Compound & Case & Method & Remark & Result \\
\hline
SiO2(101) (α-cristobalite, single SiOH: 4.9 nm⁻²) & O atom (in C4H9O2Sb; bonded to C and Sb; accepting an H bond from O; one of 2 alike) of the adsorbed product of the step O-Sb(OEt)2* + H → O-Sb(OEt)(OCHMe)* + H2 (earlier: Sb(OEt)3 binds at O-H and loses OEt as EtOH), adsorbed at a surface density of 0.61 × 10¹⁴ per cm² & r²SCAN on r²SCAN+rVV10 geometries & the product may have lower forms; less sure, as electrons probably drifted into a level that the hole pulls down & Bader charge on core-ionised O, counting the hole's positive charge -0.71 e; adsorbate Bader electron gain in the core-hole state (overstates charge transfer) 0.14 \\
tetragonal HfO2 & substitutional Sr impurity at the Hf site & r²SCAN & this charge state isn't settled & shortest Sr–O bond length, q = 0 2.35 Å; Sr off-site displacement, q = 0 0.11 Å \\